Q: What does PBE give for RbGeBr2I [P4/mmm] (8 GPa)?
A: The change in volume is -20.57 %.

Q: What does r2SCAN give for Sc5InN6 [P2/m] (+2.4% biaxial strain in the (001) plane)?
A: The mean electron mass is 0.33 m_e.

Q: What does PBE give for ordered TaAs0.5P0.5 [Imm2] ((001) in-plane biaxial strain of -0.75%)?
A: The volume is 17 Å³/atom.

Task: estimate the MACE-MPA-0+D3(BJ) (machine-learned potential) result for La2YLuO6 [Pm] (-3% uniaxial strain along [001]).
Answer: energy relative to the unstrained cell 4.354 meV/atom and uniaxial stress, positive in tension -3.268 GPa

Task: estimate the HSE06 result for a nanosheet of CaI2.
Answer: calculated band gap 5.0 eV

Task: estimate the WC result for Nowotny–Juza LiZnP ([110] axis strained uniaxially by +2.25%).
Answer: hole mass (harmonic mean over directions) 0.219 m_e

Task: estimate the PBE result for LiSrLaNb3O9 [P3m1] (at the lattice parameters of LiSrLaTi3O9).
Answer: density of states within about 0.4 eV of the Fermi level 0.230 states/eV per atom

Q: What does LDA give for a nanosheet of BiNbSe4 (uniaxial strain εyy = -0.75%, y in-plane and ⊥ shortest lattice vector)?
A: The lattice constant a is 3.684 Å, the lattice constant b is 6.804 Å, the mean distance to the nearest neighbour is 2.609 Å, the height between the outermost atoms is 3.210 Å, the shortest distance from Bi to its first shell of neighbours is 2.827 Å and the longest distance from Bi to its first shell of neighbours is 2.830 Å.

Q: What does MACE-MPA-0 (machine-learned potential) give for ordered Ba0.75Sr0.25SnO3 [Pmm2] ([100] axis strained uniaxially by -2.4%)?
A: The energy relative to the unstrained cell is 5.567 meV/atom and the uniaxial stress, positive in tension is -5.212 GPa.

Q: What does r2SCAN give for TiSi [Fm-3m] (remark: without LO-TO splitting)?
A: The top optical phonon is 401 cm-1.

Task: estimate the GFN1-xTB (tight binding) result for W6CdSnSe6 [P-6].
Answer: density of states within about 0.4 eV of the Fermi level 0.185 states/eV per atom

Q: What does GW (G₀W₀@PBE) give for CaMg2Sb2 [P-3m1] (at the lattice parameters of CaMg2Bi2)?
A: The calculated band gap is 1.6 eV.

Q: What does PBE+D3(BJ) give for HfPtS4 [P2/m] (biaxially strained by +2.4% in the (100) plane, cell otherwise fixed)?
A: The calculated band gap is 0.6 eV.

Task: estimate the r2SCAN result for In2AlSb3 [I-4m2] ((001) in-plane biaxial strain of +1%).
Answer: volume 34 Å³/atom

Q: What does PET-MAD-S 1.6+D3(BJ) (machine-learned potential) give for ordered Bi2S1.5Te1.5 [R3m] ([1-100] axis strained uniaxially by -2%)?
A: The volume is 30 Å³/atom.

Q: What does LDA give for a nanosheet of PbBr2 (remark: doubtful)?
A: The hole mass (harmonic mean over directions) is 1.411 m_e.